DFT results

Task: estimate the HSE06 ΔSCF result for a Si atom (bonded to 3 O at 1.61 to 1.64 Å and 1 Si at 2.38 Å; 1.1 Å from the defect's centre; 4.1 Å into the amorphous SiO2 from the interface) at an O vacancy (charge 0; 4.7 Å into the amorphous SiO2 from the interface) in a stack of SiO2 on Si(110) (remark: atoms' shifts narrowly missed their lab check; one small model of the interface; the frozen core made Si's shifts 12% too large in test molecules; includes this model's interface dipole).
Answer: Si 2p CLS vs. the average BE inside defect-free Si 3.06 eV